Simulation summary

| crystal | system | method | remark | result |
|---|---|---|---|---|
| amorphous InGaO_x (In/Ga = 1/5) | O atom (bonded to 1 In and 2 Ga; 3.62 Å from the defect) at an O vacancy holding two H (charge 0; as two H on metals; the missing O was bonded to 3 Ga; nearest metals Ga at 1.9 Å, Ga at 1.9 Å, Ga at 2.1 Å, Ga at 3.1 Å and Ga at 3.6 Å) | r²SCAN | such values missed their lab check; a learned potential made the glass | ¹⁷O quadrupolar coupling constant C_Q 6.26 MHz; EFG asymmetry parameter η 0.38 |
| a-InGaZnO (In:Ga:Zn = 3:2:1) | O atom (bonded to 3 In and 1 Zn; 2.63 Å from the defect) at an O vacancy holding one H (charge -1; as H on metal; the missing O was bonded to 4 In; nearest metals In at 1.9 Å, In at 2.1 Å, In at 2.4 Å, In at 2.9 Å and Ga at 3.5 Å) | LAK on r²SCAN geometries | such values missed their lab check; a learned potential made the glass; it may ionize in a larger cell; metals trap two of the electrons, and in HSE06 such forms are almost never as stable as charge +1 | ¹⁷O quadrupolar coupling constant C_Q 3.48 MHz |
| amorphous Ga-Zn oxide (Ga:Zn = 1:1) | O atom (bonded to 1 Ga and 2 Zn; to 2 Ga and 2 Zn without the defect; 3.19 Å from the defect) at an O vacancy (charge 0; the missing O was bonded to 1 Ga and 2 Zn; nearest metals Ga at 1.5 Å, Zn at 1.6 Å, Zn at 1.8 Å, Zn at 2.9 Å and Zn at 3.8 Å) | r²SCAN | such values missed their lab check; a learned potential made the glass | ¹⁷O quadrupolar coupling constant C_Q 2.94 MHz; EFG asymmetry parameter η 0.64 |
| a-InGaZnO (In:Ga:Zn = 1:2:1) | O atom (bonded to 2 In and 2 Ga; 3.52 Å from the defect) at an O vacancy holding one H (charge -1; as H on metal; the missing O was bonded to 2 In, 1 Ga and 1 Zn; nearest metals Zn at 1.9 Å, In at 2.3 Å, In at 2.3 Å, Ga at 2.5 Å and In at 3.4 Å) | HSE06 on r²SCAN geometries | such values missed their lab check; a learned potential made the glass; it may ionize in a larger cell; metals trap two of the electrons, and in HSE06 such forms are almost never as stable as charge +1 | ¹⁷O quadrupolar coupling constant C_Q 2.36 MHz |
| a-InGaZnO (In:Ga:Zn = 2:3:1) | O atom (bonded to 2 Ga and 1 Zn; 3.33 Å from the defect) at an O vacancy (charge 0; the missing O was bonded to 2 Ga and 1 Zn; nearest metals Ga at 1.5 Å, Zn at 1.8 Å, In at 2.5 Å, Ga at 3.0 Å and Zn at 3.2 Å) | HSE06 on r²SCAN geometries | such values missed their lab check; a learned potential made the glass | ¹⁷O quadrupolar coupling constant C_Q 5.84 MHz |
| amorphous In₂O₃ | O atom (bonded to 3 In; 3.32 Å from the defect) at interstitial H (charge -1; as H on metal; nearest metals In at 1.7 Å, In at 2.2 Å, In at 2.6 Å, In at 2.8 Å and In at 2.9 Å) | r²SCAN | such values missed their lab check; a learned potential made the glass; usually not the lowest form at this charge | ¹⁷O quadrupolar coupling constant C_Q 4.28 MHz; EFG asymmetry parameter η 0.45 |
| a-InGaZnO (In:Ga:Zn = 2:1:1) | O atom (bonded to 2 In and 1 Ga; 3.64 Å from the defect) at an O vacancy (charge +2; the missing O was bonded to 3 In and 1 Zn; nearest metals In at 2.2 Å, In at 2.4 Å, In at 2.4 Å, Zn at 2.9 Å and Ga at 3.5 Å) | HSE06 on r²SCAN geometries | such values missed their lab check; a learned potential made the glass; includes a lasting rearrangement of the glass | ¹⁷O quadrupolar coupling constant C_Q 3.87 MHz |
| amorphous GaZnO_x (Ga/Zn = 5/1) | O atom (bonded to 3 Ga at 1.85 to 2.05 Å), defect-free, quenched sample 7 | HSE06 on r²SCAN geometries | such values missed their lab check; a learned potential made the glass | ¹⁷O quadrupolar coupling constant C_Q 6.00 MHz |
| amorphous InZnO_x (In/Zn = 2/1) | O atom (bonded to 4 In; 3.58 Å from the defect) at an O vacancy with one H 2.5 Å away (charge -1; as H on metal; the missing O was bonded to 4 In; the metals nearest to the vacant site are In at 1.6 Å, In at 1.9 Å, In at 2.4 Å, In at 2.6 Å and Zn at 3.6 Å) | HSE06 on r²SCAN geometries | such values missed their lab check; a learned potential made the glass; it may ionize in a larger cell; metals trap two of the electrons, and in HSE06 such forms are almost never as stable as charge +1 | ¹⁷O quadrupolar coupling constant C_Q -2.93 MHz |
| amorphous InZnO_x (In/Zn = 1/5) | O atom (bonded to 1 In and 3 Zn; 3.21 Å from the defect) at an O vacancy (charge 0; the missing O was bonded to 4 Zn; nearest metals Zn at 1.6 Å, Zn at 1.7 Å, Zn at 1.8 Å, Zn at 2.5 Å and In at 3.0 Å) | r²SCAN | such values missed their lab check; a learned potential made the glass; it may ionize in a larger cell | ¹⁷O quadrupolar coupling constant C_Q 2.16 MHz; EFG asymmetry parameter η 0.10 |
| a-InGaZnO (In:Ga:Zn = 10:1:1) | O atom (bonded to 4 In at 2.17 to 2.28 Å), defect-free, quenched sample 6 | r²SCAN | such values missed their lab check; a learned potential made the glass | ¹⁷O quadrupolar coupling constant C_Q -2.01 MHz; EFG asymmetry parameter η 0.71 |
| a-InGaZnO₄ cooled at a rate of 3 × 10¹² K/s | O atom (bonded to 1 In and 2 Ga; 2.89 Å from the defect) at an O vacancy holding one H (charge -1; as H on metal; the missing O was bonded to 1 In, 1 Ga and 1 Zn; nearest metals Zn at 1.7 Å, In at 2.0 Å, Ga at 2.6 Å, Ga at 3.4 Å and Ga at 3.6 Å) | LAK on r²SCAN geometries | such values missed their lab check; a learned potential made the glass; metals trap two of the electrons, and in HSE06 such forms are almost never as stable as charge +1 | ¹⁷O quadrupolar coupling constant C_Q 5.60 MHz |
| amorphous InGaO_x (In/Ga = 2/1) | O atom (bonded to 2 In and 2 Ga; 2.80 Å from the defect) at an O vacancy holding one H (charge +1; as H on metal; the missing O was bonded to 2 In and 1 Ga; nearest metals Ga at 1.9 Å, In at 2.3 Å, In at 2.6 Å, In at 3.2 Å and In at 3.4 Å) | r²SCAN | such values missed their lab check; a learned potential made the glass | ¹⁷O quadrupolar coupling constant C_Q -3.96 MHz; EFG asymmetry parameter η 0.67 |
| amorphous InGaO_x (In/Ga = 1/2) | O atom (bonded to 1 In and 2 Ga; 2.43 Å from the defect) at an O vacancy holding one H (charge +1; as H on metal; the missing O was bonded to 1 In and 3 Ga; nearest metals Ga at 1.9 Å, Ga at 1.9 Å, Ga at 2.2 Å, In at 2.3 Å and Ga at 3.4 Å) | LAK on r²SCAN geometries | such values missed their lab check; a learned potential made the glass | ¹⁷O quadrupolar coupling constant C_Q 5.15 MHz |
| a-InGaZnO (In:Ga:Zn = 1:1:2) | O atom (bonded to 1 In and 2 Ga; 2.34 Å from the defect) at interstitial H (charge -1; as H on metal; nearest metals Ga at 1.7 Å, In at 1.9 Å, Zn at 2.8 Å, Zn at 2.9 Å and Zn at 3.2 Å) | LAK on r²SCAN geometries | such values missed their lab check; a learned potential made the glass; usually not the lowest form at this charge | ¹⁷O quadrupolar coupling constant C_Q 5.46 MHz |
| amorphous InZnO_x (In/Zn = 1/3) | O atom (of a hydroxyl; neighbours Zn at 2.09 Å (which has 4 O), In at 2.19 Å (6 O), In at 2.34 Å (6 O); H at 0.986 Å; 0.99 Å from the defect) at interstitial H (charge +1; as a hydroxyl; nearest metals Zn at 2.4 Å, Zn at 2.4 Å, Zn at 2.6 Å, In at 2.6 Å and In at 2.9 Å) | HSE06 on r²SCAN geometries | such values missed their lab check; a learned potential made the glass | ¹⁷O quadrupolar coupling constant C_Q -5.26 MHz; EFG asymmetry parameter η 0.45 |
| amorphous In-Ga oxide (In:Ga = 1:1) | O atom (bonded to 2 In and 1 Ga at 1.81 to 2.10 Å), defect-free, quenched sample 7 | HSE06 on r²SCAN geometries | such values missed their lab check; a learned potential made the glass | ¹⁷O quadrupolar coupling constant C_Q 5.17 MHz |
| a-InGaZnO (In:Ga:Zn = 2:1:2) | O atom (bonded to 1 In, 1 Ga and 2 Zn; 2.93 Å from the defect) at an O vacancy holding one H (charge -1; as H on metal; the missing O was bonded to 1 Ga and 3 Zn; nearest metals Zn at 1.7 Å, Ga at 2.1 Å, Zn at 2.5 Å, Zn at 2.8 Å and In at 2.8 Å) | LAK on r²SCAN geometries | such values missed their lab check; a learned potential made the glass; it may ionize in a larger cell; metals trap two of the electrons, and in HSE06 such forms are almost never as stable as charge +1; the sign means little, as η is near 1 | ¹⁷O quadrupolar coupling constant C_Q 2.33 MHz |
| a-InGaZnO (In:Ga:Zn = 1:4:1) | O atom (bonded to 1 In and 2 Ga; 2.99 Å from the defect) at an O vacancy (charge 0; the missing O was bonded to 1 Ga and 2 Zn; nearest metals Zn at 1.5 Å, Ga at 1.7 Å, Zn at 1.9 Å, Ga at 3.2 Å and In at 3.6 Å) | HSE06 on r²SCAN geometries | such values missed their lab check; a learned potential made the glass; includes a lasting rearrangement of the glass; the sign means little, as η is near 1 | ¹⁷O quadrupolar coupling constant C_Q -5.11 MHz |
| a-InGaZnO (In:Ga:Zn = 1:3:6) | O atom (bonded to 1 Ga and 2 Zn; 1.95 Å from the defect) at an O vacancy (charge +2; the missing O was bonded to 1 Ga and 3 Zn; nearest metals Zn at 1.7 Å, Ga at 2.3 Å, Ga at 2.6 Å, Zn at 2.8 Å and Zn at 2.8 Å) | LAK on r²SCAN geometries | such values missed their lab check; a learned potential made the glass; includes a lasting rearrangement of the glass | ¹⁷O quadrupolar coupling constant C_Q 4.53 MHz |
| amorphous InZnO_x (In/Zn = 1/1) | O atom (bonded to 3 In; 3.50 Å from the defect) at interstitial H (charge -1; as a hydroxyl; nearest metals Zn at 2.5 Å, Zn at 2.7 Å, In at 2.8 Å, In at 2.8 Å and In at 3.0 Å) | HSE06 on r²SCAN geometries | such values missed their lab check; a learned potential made the glass; it may ionize in a larger cell; metals trap two of the electrons, and in HSE06 such forms are almost never as stable as charge +1 | ¹⁷O quadrupolar coupling constant C_Q 5.53 MHz |
| a-InGaZnO (In:Ga:Zn = 3:1:1) | O atom (bonded to 3 In; 1.60 Å from the defect) at interstitial H (charge -1; as a hydroxyl; nearest metals Zn at 2.3 Å, In at 2.4 Å, In at 2.5 Å, In at 3.0 Å and In at 3.2 Å) | HSE06 on r²SCAN geometries | such values missed their lab check; a learned potential made the glass; it may ionize in a larger cell; metals trap two of the electrons, and in HSE06 such forms are almost never as stable as charge +1 | ¹⁷O quadrupolar coupling constant C_Q 4.63 MHz |
| amorphous InZnO_x (In/Zn = 5/1) | O atom (bonded to 3 In at 2.03 to 2.12 Å), defect-free, quenched sample 5 | r²SCAN | such values missed their lab check; a learned potential made the glass | ¹⁷O quadrupolar coupling constant C_Q 5.22 MHz; EFG asymmetry parameter η 0.39 |
| amorphous InZnO_x (In/Zn = 1/2) | O atom (bonded to 1 In and 3 Zn; 3.69 Å from the defect) at interstitial H (charge +1; as a hydroxyl; nearest metals Zn at 2.2 Å, Zn at 2.5 Å, In at 2.6 Å, In at 2.6 Å and In at 2.8 Å) | r²SCAN | such values missed their lab check; a learned potential made the glass | ¹⁷O quadrupolar coupling constant C_Q 2.15 MHz; EFG asymmetry parameter η 0.73 |